According to DFT-PBEsol, a Sb_Cu center in orthorhombic SrCu2O3 [Cmmm, no. 65] (1 in every 12 substituted) has an average DOS within approximately ±0.4 eV of the Fermi level of 0.295 states/eV per atom.

At the hybrid DFT (HSE06) level, a Ti_Ga (q = 0) center in cubic Ti3Ga [Pm-3n, no. 223] (32-atom supercell) shows an average DOS within approximately ±0.4 eV of the Fermi level of 0.844 states/eV per atom.

At the OFR2 level, an Ag_Mo center in rhombohedral MoAl5 [R-3c, no. 167] (Ag doping level: 25%) shows an average DOS within approximately ±0.4 eV of the Fermi level of 0.382 states/eV per atom.

At the HISS level, monoclinic NbW3S3Se5 [Pm, no. 6] shows an average DOS within approximately ±0.4 eV of the Fermi level of 0.166 states/eV per atom.

According to AM05, a neutral Au-on-Zn antisite in Mg3Au2Zn2 [Cmmm] (28-atom cell) (remark: doubtful) has an average DOS within approximately ±0.4 eV of the Fermi level of 0.272 states/eV per atom.

At the AM05+U level, Ir4Cu3O12 [Im-3] shows an average DOS within approximately ±0.4 eV of the Fermi level of 0.790 states/eV per atom.

At the vdW-DF2 level, a C_B center in hexagonal Pd7B3 [P6_3mc, no. 186] (1 in every 12 substituted) (remark: doubtful: this method may have relaxed the cell to another structure than the given one) shows an average DOS within approximately ±0.4 eV of the Fermi level of 0.376 states/eV per atom.

According to LAK, an As_Si center (next to 1 C) in trigonal Si3C [P-3m1, no. 164] (As doping level: 4.17%) has an average DOS within approximately ±0.4 eV of the Fermi level of 0.134 states/eV per atom.

At the rMS-RPBEl level, an Ag_Y center in AlB2-type YB2 (1 in every 8 substituted) shows an average DOS within approximately ±0.4 eV of the Fermi level of 0.263 states/eV per atom.

At the r2SCAN+SOC level, orthorhombic Mg3ZrPt2 [Pmc2_1, no. 26] shows an average DOS within approximately ±0.4 eV of the Fermi level of 0.479 states/eV per atom.

According to rev-vdW-DF2, rhombohedral Mg4Au2Zn [R-3m, no. 166] has an average DOS within approximately ±0.4 eV of the Fermi level of 0.289 states/eV per atom.

At the optPBE-vdW level, trigonal La6RhSn2 [P31m, no. 157] shows an average DOS within approximately ±0.4 eV of the Fermi level of 1.307 states/eV per atom.